- HfSeS in P2/m: LAK (remark: doubtful: it includes the strain energy of another functional's geometry) energy relative to the composition-weighted average of HfS2 and HfSe2 in their P-3m1 forms 2.944 meV per atom